First-principles data

ωB97X-D3(BJ) predicts that gaseous CoI3 (name: cobalt triiodide) has a harmonic vibrational wavenumber (mode 1 of 6, in increasing order) of 49 1/cm, a harmonic vibrational wavenumber (mode 2 of 6, in increasing order) of 50 1/cm, a harmonic vibrational wavenumber (mode 3 of 6, in increasing order) of 63 1/cm, a harmonic vibrational wavenumber (mode 4 of 6, in increasing order) of 164 1/cm, a harmonic vibrational wavenumber (mode 5 of 6, in increasing order) of 311 1/cm and a harmonic vibrational wavenumber (mode 6 of 6, in increasing order) of 312 1/cm.
r²SCAN+rVV10//rev-vdW-DF2 predicts that the reaction Ni(CH2CCH2)* → Ni* + CH2CCH2* on Si-terminated NiSi2(111) (remark: the same calculation in rev-vdW-DF2 missed its lab check; the saddle has no imaginary mode on a rigid slab) has an activation energy (Ea) relative to the adsorbed reactant state of 0.31 eV.
r²SCAN+rVV10 gives the reaction N-Hf(NMe2)3* + NH3 + NH3 → N-Hf(NH2)(NMe2)2* + HNMe2 + NH3 (co-reactant's ligand exchange; following N-H* + Hf(NMe2)4 → N-Hf(NMe2)3* + HNMe2; the grafted Hf is bonded to one NH and one NH2 of the surface) on β-Si3N4(0001) with 6.0 NH2 and 6.0 NH per nm² (1.50 nm² cell) a minimum possible magnitude of the imaginary frequency at the saddle point of 1067 1/cm.
r²SCAN+rVV10 gives (0001)-oriented wurtzite Al0.67Sc0.33N between shorted (111)-oriented platinum electrodes (8 cation planes thick, ordered alloy with zigzag chains of the rarer cation, at -2% biaxial strain, fcc Pt strained to fit the film, abrupt single-domain model, at the interface that the polarization points away from) (remark: not checked against measurements) a 2D density of N(film)···Pt(electrode) close contacts of 11.3 per nm², a minimum d(N–Pt) across the interface (film N, electrode Pt) of 2.08 Å, an interatomic distance averaged over N(film)···Pt(electrode) contacts of 2.11 Å, a 2D density of Sc(film)···Pt(electrode) close contacts of 15.1 per nm², a minimum d(Sc–Pt) across the interface (film Sc, electrode Pt) of 2.70 Å and an interatomic distance averaged over Sc(film)···Pt(electrode) contacts of 3.33 Å.
r²SCAN+rVV10 gives the reaction SiHCl3(g) → SiHCl2* + Cl* (dissociative adsorption) at the two atoms of one dimer (bare Si and bare Si) on Si(001) 2×1 surface, H-terminated away from the reaction site, with one As atom in the nearest top-layer site of the same kind not bonded to the reaction site (As left uncapped by H, simulation cell 2.36 nm² in area) a zero-point energy correction to the activation energy from the adsorbed state of -0.01 eV, a ZPE(TS) − ZPE(separated reactants) of 0.00 eV, a ZPE correction to the adsorption energy of the unreacted adsorbed state of 0.01 eV and a ΔE_ZPE of the product state, referenced to the separated reactants of 0.02 eV.
LAK on r²SCAN geometries predicts that an O atom (bonded to 1 Ga and 2 Zn; 3.90 Å from the defect) at interstitial H (charge -1; as a hydroxyl; nearest metals Ga at 2.4 Å, Zn at 2.4 Å, Zn at 2.7 Å, Zn at 3.1 Å and Zn at 3.2 Å) in amorphous Ga-Zn-O with Ga:Zn = 1:1 (remark: such values missed their lab check; a learned potential made the glass; metals trap two of the electrons, and in HSE06 such forms are almost never as stable as charge +1; includes a lasting rearrangement of the glass) has an oxygen-17 quadrupolar coupling C_Q of 4.17 MHz.
r2SCAN predicts that N on O's site in amorphous In-Zn oxide (In:Zn = 1:3) (at an O site originally bonded to Zn at 1.99 Å, Zn at 2.02 Å, In at 2.13 Å, In at 2.30 Å, Fermi level at the conduction band minimum, against ½N2 and ½O2) (remark: a learned potential made the glass; not checked against measurements, and a related check on crystals missed; a single hole may be bound too weakly; one site in one model) has a defect formation energy, q = 0 of 4.69 eV.
rev-vdW-DF2 gives the band of the umbrella of CH3 bonded to Si (3 modes per cell) at the reacting site after the step O-H* + SiMe3(NMe2) → O-SiMe3* + HNMe2 on a-Al2O3 (7.2 OH/nm²) (cell area 1.1 nm²) (remark: not checked against measurements; one small patch, and a learned potential made the glass; the product may have lower forms) an IR intensity per cell with the field normal to the surface of 31 km/mol.
transition-state theory with Eckart tunneling on PW6B95-D3(BJ)//ωB97X-D3(BJ) (ωB97X-V for some structures) gives MoOF4 + SiH4 → MoO(SiH3)F3 + HF (silylation, gas phase) (remark: not checked against measurements) a log10 k at 100 °C (high-pressure limit, k in cm³ molecule⁻¹ s⁻¹) of -37.9, a log10 k at 200 °C (high-pressure limit, k in cm³ molecule⁻¹ s⁻¹) of -32.6, a log10 k at 300 °C (high-pressure limit, k in cm³ molecule⁻¹ s⁻¹) of -29.0 and a log10 k at 400 °C (high-pressure limit, k in cm³ molecule⁻¹ s⁻¹) of -26.5.
HSE06 gives Sn on Si's site next to a vacancy of O in α-quartz SiO2 in P3221 (charge -1, spin 1/2, about C1 symmetry, nucleus: O with 2 Si at 1.61 to 1.63 Å, 3.76 Å from the atom with the most spin) a ¹⁷O A-tensor eigenvalue of smallest magnitude of -45.4 MHz, an intermediate-magnitude principal value of the ¹⁷O hyperfine tensor of -46.4 MHz, a ¹⁷O principal hyperfine coupling constant (largest in magnitude) of -72.0 MHz and a core contribution to the ¹⁷O Fermi contact term of 6.01 MHz.
r2SCAN gives a Ga atom (bonded to 5 O; to 4 O without the defect; 3.69 Å from the defect) at an O vacancy holding two H (charge 0; as two H on metals; the missing O was bonded to 1 In, 1 Ga and 2 Zn; nearest metals Ga at 1.9 Å, Zn at 2.1 Å, Zn at 3.1 Å, In at 3.3 Å and In at 3.4 Å) in a-InGaZnO4 (cooling rate 270 K/ps) (remark: such values missed their lab check; a learned potential made the glass; includes a lasting rearrangement of the glass) a nuclear quadrupole coupling constant C_Q of ⁷¹Ga of 11.1 MHz and an asymmetry ηQ of the quadrupole coupling tensor of 0.21.
r²SCAN+rVV10 predicts that the reaction MoCp2H2 → C10H11Mo* + H* (by C-H scission; MoCp2H2 = bis(cyclopentadienyl)dihydridomolybdenum) at a full inhibitor layer of butanethiol (bound by BuSH → C4H9* + S* + ½ H2; 2.7 per nm²) on bare tungsten(110) (1.48 nm² supercell) (remark: the inhibitors move aside, over an unknown barrier) has an atoms-in-molecules (AIM) charge of the reacting C atom at the transition state of -0.45 e and an atoms-in-molecules (AIM) charge of the reacting H atom at the transition state of -0.10 e.
ωB97M-V/SMD//B3LYP-D4 gives the H3O⁺-assisted cleavage of the Si–N bond of Si(NH2)(OH)2-N(SiH3)2 (a Si3N4 model cluster) by HF in water (associative mechanism, 3 additional explicit waters, preformed etchant complex at 1 mol/L) (remark: this method missed its lab check; probably overstates the barrier, as another protonated group would leave first; ωB97M-V's Si-N barriers are far below those from measured etch rates) a gas-phase electronic contribution to the activation free energy at 25 °C of 16.2 kJ/mol, a solvation contribution to the Gibbs free energy of activation (implicit solvent, 25 °C) of 13.6 kJ/mol, a zero-point component ΔE_ZPE of the Gibbs activation energy at 25 °C of -6.4 kJ/mol, a thermal enthalpy term ΔH‡_therm of the Gibbs energy of activation at 25 °C of -1.5 kJ/mol and an entropy term (-TΔS) of the free energy barrier at 25 °C of 3.7 kJ/mol.
LAK on r²SCAN geometries gives a Ga atom (bonded to 4 O; to 5 O without the defect; 1.98 Å from the defect) at an O vacancy (charge +2; the missing O was bonded to 1 In, 1 Ga and 2 Zn; nearest metals Ga at 2.0 Å, Zn at 2.1 Å, Zn at 2.6 Å, In at 2.7 Å and Zn at 3.2 Å) in amorphous 1:1:4 indium-gallium-zinc oxide (remark: such values missed their lab check; a learned potential made the glass; includes a lasting rearrangement of the glass) a nuclear quadrupole coupling constant C_Q of ⁷¹Ga of 18.8 MHz.
ωB97M-V//ωB97X-D3(BJ) predicts that the gas-phase dissociation SnMe2(SiH3)⁺ → SnMe2 + SiH3⁺ (remark: not checked against measurements) has a dissociation energy at 0 K of 3.22 eV.
detailed balance with unit sticking on optB88-vdW//rev-vdW-DF2 predicts that SiF4 on the (111) surface of molybdenum (remark: the same calculation in rev-vdW-DF2 missed its lab check on binding energies) has a log10(k_des/s⁻¹) at 200 °C of 11.1, a log10(k_des/s⁻¹) at 300 °C of 11.7 and a log10(k_des/s⁻¹) at 400 °C of 12.0.
B3LYP-D4/C-PCM with no outer waters gives [RuO2(OH)(H2O)2]+ in water (five-coordinate TBP, S = 0) (remark: a closed shell was kept, though an open one is lower) a bond length R(Ru–O_oxo) of 1.676 Å, a length of the Ru–O(H) bond of 1.875 Å, a shortest ruthenium–water bond length of 2.062 Å and a longest Ru–OH2 bond length of 2.101 Å.
r2SCAN gives Co on C's site in NbC in Fm-3m (remark: not checked against measurements) an E_sol(Co), μ_Co = E_bulk(Co), μC = E(diamond) of 2.79 eV.
rev-vdW-DF2 predicts that the reaction Al(Me-amd)I* → Al(Me-amd)* + I* on Al-terminated θ-CuAl2(001) (Me-amd: N,N'-dimethylacetamidinate) (remark: this method puts whole depositions too far uphill) has a ΔrE for separately adsorbed species of 0.31 eV.
r²SCAN on HSE06 geometries predicts that a nearest-neighbor F(O)–C(O) pair in monoclinic HfO2 in P2_1/c (charge 0, spin 1/2, on the O site with 4 Hf at a mean 2.20 Å and the O site with 3 Hf at a mean 2.08 Å, about C1 symmetry, nucleus: C with 4 Hf at 2.18 to 2.24 Å, part of the defect and with the most spin) (remark: this charge is never the stable one) has a local spin population from Voronoi analysis of 0.671 electrons.
optB88-vdW//rev-vdW-DF2 predicts that the reaction CH3NH2* → CH3NH* + H* on Si/Ti-terminated C54-TiSi2(131) (axes a < b < c) (remark: not checked against measurements) has a ΔrE for separately adsorbed species of 0.10 eV.
B3LYP-D4/C-PCM gives Si-Sn bond breaking by F⁻(aq) in SiGeSn modeled as a SiH2(OH)-SnH3 cluster (explicit solvation by 3 extra waters, 1 molar etchant, direct channel, not via an adduct) (remark: this method missed its lab check; a lower path may exist) a ΔG at 25 °C from the lower to the upper of the two points defining the ωB97M-V barrier of 57.3 kJ/mol.
a collision-limit estimate on ωB97M-V//PBE0-D3(BJ) predicts that the gas-phase reaction Sn(CF3)4 → Sn(CF3)3 + CF3 (remark: not checked against measurements) has a log10 k∞ (s⁻¹), upper bound, 200 °C of -8.5, a log10 k∞ (s⁻¹), upper bound, 300 °C of -3.5 and a log10 k∞ (s⁻¹), upper bound, 400 °C of 0.0.
optB88-vdW//rev-vdW-DF2 gives the reaction Ta(Cp)* → Ta(cyclo[CCHCHCHCH])* + H* on N-terminated ε-TaN(10-11) (remark: the same calculation in rev-vdW-DF2 missed its lab check) an activation energy (Ea) relative to the adsorbed reactant state of 0.68 eV.